r2SCAN+rVV10 predicts that a Pca2_1 Hf0.5Zr0.5O2(001) ferroelectric capacitor with Si-terminated CoSi2(001) electrodes under short-circuit boundary conditions (8 cation planes thick, ordered alloy, fluorite-type CoSi2 strained to fit the film, abrupt single-domain model, polarization counted from cubic fluorite, with 1/2 O removed for each outermost cation at its top interface, polarized away from the top interface) (remark: not checked against measurements; the electrode is strained by up to 5.1%) has an out-of-plane E-field in the film (negative if depolarizing) of -1.0 MV/cm.